DFT results

trigonal arsenious sulfide (P-3m1) (temperature: 600, bands: hse06, doping: 21) was studied in Boltzmann transport at a constant relaxation time (r²SCAN's bands fitted to HSE06's, with spin-orbit coupling), where its CRTA Seebeck coefficient α at a p-type doping level of 10²¹ cm⁻³ and 600 K equals 149 μV/K, its conductivity mass for p-type doping of 10²¹ cm⁻³ at 600 K equals 0.83 mₑ, its Fermi surface complexity factor at a hole concentration of 10²¹ cm⁻³ and 600 K equals 6.9, its p-type power factor maximised over carrier concentration at 600 K for a 10 fs scattering time equals 75.8 μW/(cm K²), its best-axis power factor S²σ at optimal hole doping at 600 K for a relaxation time of 10 fs equals 94.1 μW/(cm K²) and its peak σS² along the most favourable axis relative to σS² along the least favourable axis at equal p-type doping (600 K) equals 2.4.